Computed values

reaction Ni(CH2CHCH2)(Cp)* → Ni(Cp)* + CH2CHCH2* on Al-terminated NiAl(100) by harmonic transition-state theory on r²SCAN+rVV10//rev-vdW-DF2 (remark: the same calculation in rev-vdW-DF2 missed its lab check on barriers; the saddle has no imaginary mode on a rigid slab; the barrier may be too low, as DFT didn't follow the whole path) => log10 kf(200 °C) in s⁻¹ 11.1, log10 kf(300 °C) in s⁻¹ 11.3, log10 kf(400 °C) in s⁻¹ 11.5, log10 of the reverse rate coefficient in s⁻¹ per surface site at 300 °C, for unit coverages of the reacting species -0.1, log10 γ at 300 °C, γ = reaction probability per gas-surface collision 0.0
the reaction IrCl(CO)3* → Ir(CO)3* + Cl* on Ir(111) precovered with 6.8 Cl per nm², 1.03 nm² cell by harmonic transition-state theory on rev-vdW-DF2 (remark: this method missed its lab check on clean surfaces' barriers; the barrier may be too high, as the path starts above the reactants' lowest state; the saddle has no imaginary mode on a rigid slab; may be too fast, as any rise to the separated fragments isn't counted) => log10 kf(200 °C) in s⁻¹ 6.8, log10 kf(300 °C) in s⁻¹ 7.8, log10 kf(400 °C) in s⁻¹ 8.6, log10 of the reactive sticking coefficient at 300 °C, neglecting site blocking by the layer 0.0
reaction AlI3* → AlI2* + I* on Al-terminated γ-TiAl(110) precovered with 4.4 N(CH3)2 per nm², surface cell area 1.37 nm² by harmonic transition-state theory on rev-vdW-DF2 (remark: this method missed its lab check on clean surfaces' barriers; the surface itself rearranges; the layer rearranges into a higher form than its reference, and a lower one may exist; the saddle has no imaginary mode on a rigid slab; may be too fast, as any rise to the separated fragments isn't counted) => log10 kf(200 °C) in s⁻¹ 1.1, log10 kf(300 °C) in s⁻¹ 3.1, log10 kf(400 °C) in s⁻¹ 4.4
bond cleavage in SiCl2SiCl3* to yield SiCl3* and SiCl2* on the Si-terminated HfSi(210) slab (bulk cell with b < c < a) by harmonic transition-state theory on optB88-vdW//rev-vdW-DF2 (remark: the same calculation in rev-vdW-DF2 missed its lab check on barriers; the saddle is mainly another motion than the bond's breaking; further bonds break past the saddle) => log10 kf(200 °C) in s⁻¹ 5.5, log10 kf(300 °C) in s⁻¹ 6.9, log10 kf(400 °C) in s⁻¹ 7.9, log10 of the reverse rate coefficient in s⁻¹ per surface site at 300 °C, for unit coverages of the reacting species 0.2
the reaction Cu(P(CH3)3)(acac)* + H* → Cu(P(CH3)3)* + Hacac* on Al-terminated θ-CuAl2(001) precovered with 16.4 H per nm², 1.83 nm² cell, Hacac: acetylacetone (enol), acac: acetylacetonate by harmonic transition-state theory on optB88-vdW//rev-vdW-DF2 (remark: the same calculation in rev-vdW-DF2 missed its lab check on clean surfaces' barriers; the surface itself rearranges; a bond is so stretched that an adsorbate may be little more than its pieces; the layer rearranges into a higher form than its reference, and a lower one may exist; an adsorbed state may be short-lived; it may split as it lands; the barrier may be far too high, as the path may not begin at the reactant's lowest pose; may include a further rebuilding of the surface; only an estimate, as no saddle converged; may be too fast, as any rise to the separated fragments isn't counted) => log10(kf/s⁻¹) at 200 °C, per site at unit coverages -10.0, log10(kf/s⁻¹) at 300 °C, per site at unit coverages -5.9, log10(kf/s⁻¹) at 400 °C, per site at unit coverages -2.9
surface reaction C2H5* + O* ⟶ CH3CH* + OH* on the Rh(100) slab by harmonic transition-state theory on r²SCAN+rVV10//rev-vdW-DF2 (remark: the same calculation in rev-vdW-DF2 missed its lab check on barriers) => log10(kf/s⁻¹) at 200 °C, per site at unit coverages 3.5, log10(kf/s⁻¹) at 300 °C, per site at unit coverages 5.0, log10(kf/s⁻¹) at 400 °C, per site at unit coverages 6.1, log10 of the reverse rate coefficient in s⁻¹ per surface site at 300 °C, for unit coverages of the reacting species 1.8
reaction AlI* → Al* + I* on Al/Cu-terminated η2-CuAl(001) (axes b < c < a) by harmonic transition-state theory on r²SCAN+rVV10//rev-vdW-DF2 (remark: the same calculation in rev-vdW-DF2 missed its lab check on barriers) => log10 kf(200 °C) in s⁻¹ 9.6, log10 kf(300 °C) in s⁻¹ 10.0, log10 kf(400 °C) in s⁻¹ 10.4, log10 of the reverse rate coefficient in s⁻¹ per surface site at 300 °C, for unit coverages of the reacting species 9.5, log10 γ at 300 °C, γ = reaction probability per gas-surface collision 0.0
surface reaction WO(CH3)Cl3* + H* ⟶ WOCl3* + CH4* on the W(110) slab by harmonic transition-state theory on RPBE//rev-vdW-DF2 (remark: the barrier may be far too high, as the path may not begin at the reactant's lowest pose) => log10(kf/s⁻¹) at 200 °C, per site at unit coverages -0.5, log10(kf/s⁻¹) at 300 °C, per site at unit coverages 2.0, log10(kf/s⁻¹) at 400 °C, per site at unit coverages 3.7, log10 of the reverse rate coefficient in s⁻¹ per surface site at 300 °C, for unit coverages of the reacting species -8.7
N-transfer step from adsorbed HCN to the Pt(111) surface, HCN* → CH* + N* by harmonic transition-state theory on r²SCAN+rVV10//rev-vdW-DF2 (remark: the same calculation in rev-vdW-DF2 missed its lab check on barriers) => log10 kf(200 °C) in s⁻¹ -1.1, log10 kf(300 °C) in s⁻¹ 1.3, log10 kf(400 °C) in s⁻¹ 3.0, log10 of the reverse rate coefficient in s⁻¹ per surface site at 300 °C, for unit coverages of the reacting species -4.7, log10 γ at 300 °C, γ = reaction probability per gas-surface collision -3.7
*MoF6 + *H → *MoF5 + *HF on tetragonal MoSi2(112), Si-terminated, with 7.3 H/nm² preadsorbed, surface cell area 1.24 nm² by harmonic transition-state theory on r²SCAN+rVV10//rev-vdW-DF2 (remark: the same calculation in rev-vdW-DF2 missed its lab check on clean surfaces' barriers; the layer rearranges into a higher form than its reference, and a lower one may exist; a ligand has nearly left the adsorbed molecule; a lower path, on which other bonds change too, may exist; may be too fast, as any rise to the separated fragments isn't counted) => log10(kf/s⁻¹) at 200 °C, per site at unit coverages -16.4, log10(kf/s⁻¹) at 300 °C, per site at unit coverages -11.0, log10(kf/s⁻¹) at 400 °C, per site at unit coverages -7.2
reaction ZrCpCl3* + H* → ZrCl3* + CpH* on Al-terminated D023-ZrAl3(110) by harmonic transition-state theory on r²SCAN+rVV10//rev-vdW-DF2 (remark: the same calculation in rev-vdW-DF2 missed its lab check on barriers; only an estimate, as no saddle converged) => log10(kf/s⁻¹) at 200 °C, per site at unit coverages -10.3, log10(kf/s⁻¹) at 300 °C, per site at unit coverages -6.3, log10(kf/s⁻¹) at 400 °C, per site at unit coverages -3.5, log10 of the reverse rate coefficient in s⁻¹ per surface site at 300 °C, for unit coverages of the reacting species 1.7
Cu(111): cyclo[C(CF3)CHC(CF3)OSiHO]* → cyclo[C(CF3)CHC(CF3)OSiO]* + H* by harmonic transition-state theory on r²SCAN+rVV10//rev-vdW-DF2 (remark: the same calculation in rev-vdW-DF2 missed its lab check on barriers) => log10 kf(200 °C) in s⁻¹ 8.4, log10 kf(300 °C) in s⁻¹ 9.4, log10 kf(400 °C) in s⁻¹ 10.1, log10 of the reverse rate coefficient in s⁻¹ per surface site at 300 °C, for unit coverages of the reacting species 11.3
N2O(ads) → NO(ads) + N(ads) on Ru(0001) at a CH2CHCH2 precoverage of 2.9 nm⁻², surface cell area 1.02 nm² by harmonic transition-state theory on optB88-vdW//rev-vdW-DF2 (remark: the same calculation in rev-vdW-DF2 missed its lab check on clean surfaces' barriers) => log10 kf(200 °C) in s⁻¹ 12.0, log10 kf(300 °C) in s⁻¹ 12.2, log10 kf(400 °C) in s⁻¹ 12.3, log10 of the reverse rate coefficient in s⁻¹ per surface site at 300 °C, for unit coverages of the reacting species -5.3, log10 of the reactive sticking coefficient at 300 °C, neglecting site blocking by the layer 0.0
reaction SiH3N(CH3)2* → SiH2N(CH3)2* + H* on Si-terminated CoSi2(111) precovered with 2.7 Me-amd per nm², 1.49 nm² cell, Me-amd: N,N'-dimethylacetamidinate by harmonic transition-state theory on RPBE//rev-vdW-DF2 (remark: an adsorbed state may be short-lived; the layer has a lower arrangement that the search missed; may be too fast, as any rise to the separated fragments isn't counted; the reactant is unbound in this method, so this means little) => log10 kf(200 °C) in s⁻¹ -1.9, log10 kf(300 °C) in s⁻¹ 0.4, log10 kf(400 °C) in s⁻¹ 2.1
the reaction Ni(iPr-dad)2* → Ni(CH3CH(CH3)NCHCHNC(CH3)CH3)(iPr-dad)* + H* on Ni/Si-terminated NiSi(010) (axes b < a < c), iPr-dad: 1,4-diisopropyl-1,4-diazabutadiene by harmonic transition-state theory on RPBE//rev-vdW-DF2 (remark: may include a sideways shift of the top layer, which this method favours) => log10 kf(200 °C) in s⁻¹ -1.3, log10 kf(300 °C) in s⁻¹ 1.2, log10 kf(400 °C) in s⁻¹ 3.0, log10 of the reverse rate coefficient in s⁻¹ per surface site at 300 °C, for unit coverages of the reacting species 8.0, log10 γ at 300 °C, γ = reaction probability per gas-surface collision -11.8
reaction Mo((CH3)3CN)2(N(CH3)2)2* + H* → Mo((CH3)3CN)2(N(CH3)2)* + HN(CH3)2* on Mo(321) precovered with 7.8 H per nm², surface cell area 1.67 nm² by harmonic transition-state theory on RPBE//rev-vdW-DF2 (remark: the barrier may be too low, as DFT didn't follow the whole path; DFT didn't follow the whole path; may be too fast, as any rise to the separated fragments isn't counted) => log10(kf/s⁻¹) at 200 °C, per site at unit coverages 3.1, log10(kf/s⁻¹) at 300 °C, per site at unit coverages 4.9, log10(kf/s⁻¹) at 400 °C, per site at unit coverages 6.2
reaction IrF6* → IrF5* + F* on Si-terminated IrSi(011) (axes b < a < c) precovered with 7.6 CH3 per nm², surface cell area 1.57 nm² by harmonic transition-state theory on rev-vdW-DF2 (remark: this method missed its lab check on clean surfaces' barriers; the layer rearranges into a higher form than its reference, and a lower one may exist; may be too fast, as any rise to the separated fragments isn't counted) => log10 kf(200 °C) in s⁻¹ 10.2, log10 kf(300 °C) in s⁻¹ 10.5, log10 kf(400 °C) in s⁻¹ 10.8
NH3* + Cl* → NH2* + HCl* step on Sc/Si-terminated ScSi(010) in the c < a < b axis setting by harmonic transition-state theory on r²SCAN+rVV10//rev-vdW-DF2 (remark: the same calculation in rev-vdW-DF2 missed its lab check on barriers; freeing the products takes more than this barrier; the path's real top is probably higher; only an estimate, as no saddle converged; a reactant or product has no intact minimum) => log10(kf/s⁻¹) at 200 °C, per site at unit coverages -6.5, log10(kf/s⁻¹) at 300 °C, per site at unit coverages -3.1, log10(kf/s⁻¹) at 400 °C, per site at unit coverages -0.8
chlorine transfer to the surface (SiH2Cl2* → SiH2Cl* + Cl*) on Si-terminated NiSi2(111) with an initial Si adatom density of 15.6 nm⁻², surface cell area 1.15 nm² by harmonic transition-state theory on optB88-vdW//rev-vdW-DF2 (remark: the same calculation in rev-vdW-DF2 missed its lab check on clean surfaces' barriers) => log10 kf(200 °C) in s⁻¹ 5.9, log10 kf(300 °C) in s⁻¹ 7.0, log10 kf(400 °C) in s⁻¹ 7.7, log10 γ at 300 °C, γ = reaction probability per gas-surface collision -5.6
H-transfer step from adsorbed CH3N(C)CH2CNCH to the Co(0001) surface, CH3N(C)CH2CNCH* → CH3N(C)CH2CNC* + H* by harmonic transition-state theory on RPBE//rev-vdW-DF2 => log10 kf(200 °C) in s⁻¹ 11.2, log10 kf(300 °C) in s⁻¹ 11.6, log10 kf(400 °C) in s⁻¹ 11.9, log10 of the reverse rate coefficient in s⁻¹ per surface site at 300 °C, for unit coverages of the reacting species 8.7
the reaction Hf(NH)F3* → Hf(NH)F2* + F* on Hf/N-terminated HfN(100) by harmonic transition-state theory on rev-vdW-DF2 (remark: this method missed its lab check on barriers) => log10 kf(200 °C) in s⁻¹ -0.9, log10 kf(300 °C) in s⁻¹ 1.6, log10 kf(400 °C) in s⁻¹ 3.4, log10 of the reverse rate coefficient in s⁻¹ per surface site at 300 °C, for unit coverages of the reacting species 6.5
H-transfer step from adsorbed Ni(C2H5)Cl to the Ni(111) surface, Ni(C2H5)Cl* → Ni(C2H4)Cl* + H* by harmonic transition-state theory on rev-vdW-DF2 (remark: this method missed its lab check on barriers) => log10 kf(200 °C) in s⁻¹ 7.5, log10 kf(300 °C) in s⁻¹ 8.3, log10 kf(400 °C) in s⁻¹ 8.9, log10 of the reverse rate coefficient in s⁻¹ per surface site at 300 °C, for unit coverages of the reacting species 4.5
the reaction SiBr4* → SiBr3* + Br* on Si-terminated Mo5Si3(110) by harmonic transition-state theory on rev-vdW-DF2 (remark: this method missed its lab check on barriers) => log10 kf(200 °C) in s⁻¹ 10.5, log10 kf(300 °C) in s⁻¹ 11.0, log10 kf(400 °C) in s⁻¹ 11.3, log10 of the reverse rate coefficient in s⁻¹ per surface site at 300 °C, for unit coverages of the reacting species -6.3, log10 γ at 300 °C, γ = reaction probability per gas-surface collision -1.6
reaction Co(Me-amd)2* → Co(CH3NC(CH3)NCH2)(Me-amd)* + H* on Co/Si-terminated CoSi(100) precovered with 2.6 N(CH3)2 per nm², 1.56 nm² cell, Me-amd: N,N'-dimethylacetamidinate by harmonic transition-state theory on RPBE//rev-vdW-DF2 (remark: may be too fast, as any rise to the separated fragments isn't counted; the reactant is unbound in this method, so this means little) => log10 kf(200 °C) in s⁻¹ -2.5, log10 kf(300 °C) in s⁻¹ 0.3, log10 kf(400 °C) in s⁻¹ 2.3
reaction Ru(chd)(CO)3* → Ru(chd)(CO)2* + CO* on Ru/Si-terminated CsCl-type RuSi(110), chd: 1,3-cyclohexadiene by harmonic transition-state theory on RPBE//rev-vdW-DF2 (remark: the reactant is unbound in this method, so this means little) => log10 kf(200 °C) in s⁻¹ 8.9, log10 kf(300 °C) in s⁻¹ 9.6, log10 kf(400 °C) in s⁻¹ 10.1
the reaction AlH3(N(CH3)3)* → AlH3* + N(CH3)3* on Al-terminated RuAl(100) precovered with 5.6 Cl per nm², 1.07 nm² cell by harmonic transition-state theory on rev-vdW-DF2 (remark: this method missed its lab check on clean surfaces' barriers; the search may have missed a lower arrangement of the layer; no saddle, and the path may rise further; may be too fast, as any rise to the separated fragments isn't counted) => log10 kf(200 °C) in s⁻¹ 0.7, log10 kf(300 °C) in s⁻¹ 3.1, log10 kf(400 °C) in s⁻¹ 4.8, log10 of the reactive sticking coefficient at 300 °C, neglecting site blocking by the layer 0.0
the reaction ScHCp2* → ScCp2* + H* on Al/Sc-terminated Al3Sc(111) by harmonic transition-state theory on rev-vdW-DF2 (remark: this method missed its lab check on barriers; an adsorbate's ring lies on the surface, and has nearly left its metal) => log10 kf(200 °C) in s⁻¹ 11.6, log10 kf(300 °C) in s⁻¹ 11.9, log10 kf(400 °C) in s⁻¹ 12.1
Al(CH3)Cl2* → Al(CH3)Cl* + Cl* on the Al-terminated Ni2Al3(10-11) surface by harmonic transition-state theory on rev-vdW-DF2 (remark: this method missed its lab check on barriers) => log10 kf(200 °C) in s⁻¹ 9.1, log10 kf(300 °C) in s⁻¹ 9.8, log10 kf(400 °C) in s⁻¹ 10.3, log10 of the reverse rate coefficient in s⁻¹ per surface site at 300 °C, for unit coverages of the reacting species 11.0, log10 γ at 300 °C, γ = reaction probability per gas-surface collision 0.0
TiSi2(111) surface reaction SiH3N(CH3)2* → SiH2N(CH3)2* + H* (C54 structure, Si-terminated slab, 13.2 at./nm² of preadsorbed F), surface cell area 1.36 nm² by harmonic transition-state theory on rev-vdW-DF2 (remark: this method missed its lab check on clean surfaces' barriers; the surface itself rearranges; the layer rearranges into a lower form than its reference; it may split as it lands; the layer has a lower arrangement that the search missed; the barrier may be too high, as the path starts above the reactants' lowest state; counts from the reactant's rearranged layer; the top may be too high, as its layer is in a higher form than the reactant's; the search may have missed a lower arrangement of the layer; may include a further rebuilding of the surface; the layer is metastable; may be too fast, as any rise to the separated fragments isn't counted) => log10 kf(200 °C) in s⁻¹ 1.2, log10 kf(300 °C) in s⁻¹ 3.5, log10 kf(400 °C) in s⁻¹ 5.1